Nb$_{4}$Se$_{7}$S in R3m, No. 160 by rVV10 (remark: doubtful: the cell and its end members may not have kept one structure) → mixing energy relative to NbSe$_{2}$ and NbS$_{2}$ in the R3m structure -2.752 meV per atom
NbSeS in Pm, No. 6 by HSE06+D3(BJ) (remark: doubtful: the cell and its end members may not have kept one structure) → mixing energy relative to NbSe$_{2}$ and NbS$_{2}$ in the R3m structure -2.621 meV per atom
Nb2SeS3 in Cm by r²SCAN+D3(BJ) (remark: doubtful: the cell and its end members may not have kept one structure) → mixing energy relative to NbSe$_{2}$ and NbS$_{2}$ in the R3m structure -5.108 meV per atom